Simulation summary

r2SCAN ΔSCF gives substitutional Bi adjacent to substitutional Bi in diamond-cubic Ge (at the measured lattice, charge 0, atom: Ge with 3 Ge at 2.42 to 2.48 Å and 1 Bi at 2.66 Å, 2.7 Å from the defect) (remark: such values missed their lab check; one k-point can split like atoms by about 0.3 eV) a ΔE_B(Ge 2p) relative to the perfect crystal of -0.21 eV, a Ge 2p initial-state CLS vs. defect-free bulk of -0.06 eV and a final-state contribution to the Ge 2p core-level shift relative to the perfect crystal of -0.15 eV. PBEsol ΔSCF on HSE06 geometries gives a Ge atom (bonded to 3 Ge at 2.46 to 2.51 Å; 0.0 Å from the defect's centre; 2.0 Å into the Ge from the interface) at a Ge dangling bond (backed by three Ge) (charge -1; 2.0 Å into the Ge from the interface) in a stack of Ge(001)–GeO2 interface model 2 (remark: atoms' shifts narrowly missed their lab check; one small model of the interface) a ΔBE(Ge 2p) vs. the interior mean of defect-free Ge of -1.00 eV, an initial-state contribution to the Ge 2p core-level shift relative to the mean line position inside the defect-free Ge of -1.07 eV and a Ge 2p BE shift due to core-hole screening, relative to the mean line inside the Ge in the absence of the defect of 0.07 eV. PBEsol ΔSCF on HSE06 geometries predicts that a Ge atom (bonded to 1 Si at 2.40 Å and 2 Ge at 2.44 to 2.58 Å; 2.1 Å from the defect's centre; 6.4 Å into the Si0.5Ge0.5 from the interface) at a Si vacancy (charge 0; 4.9 Å into the Si0.5Ge0.5 from the interface) in a stack of Si0.5Ge0.5 grown pseudomorphically on Si(001) (remark: atoms' shifts narrowly missed their lab check; one small model of the interface) has a change in the same atom's Ge 2p binding energy on introducing the defect of -0.20 eV, an initial-state term of ΔE_B(Ge 2p) relative to the same atom in the defect-free model of 0.04 eV and a contribution of final-state screening to the germanium 2p XPS shift compared with the same atom without the defect of -0.24 eV.